DFT results

We ran PBE+U on Ba3FeNiO6 in R-3c, #167 and found that its formation energy is -2.27 eV/atom.
We ran PET-OMAD-S (machine-learned potential) on HfSi5N8 in Pm and found that its formation energy is -1.20 eV/atom.
When KNaCrO3 in C2/c, #15 is calculated with PBE+U, the formation energy is -2.06 eV/atom.
We ran PET-OMat-S+D3(BJ) (machine-learned potential) on Rb4CdAsP in R3m, #160 and found that its formation energy is -0.33 eV/atom.
We ran PBEsol on Sr2ScTaO6 in Pmm2, #25 (remark: doubtful: it includes the strain energy of another functional's geometry) and found that its formation energy is -3.23 eV/atom.
When W4As3Te2Br3 in Pm is calculated with PET-MAD-S 1.6 (machine-learned potential) (remark: doubtful: it includes the strain energy of another functional's geometry), the formation energy is 0.00 eV/atom.
We ran LDA on CoPtNi2Si4 in Pm, #6 (remark: doubtful: it includes the strain energy of another functional's geometry) and found that its formation energy is -0.66 eV/atom.
We ran SevenNet-0 (machine-learned potential) on Sn2ZrTiO6 in Fm-3m, #225 and found that its formation energy is -2.25 eV/atom.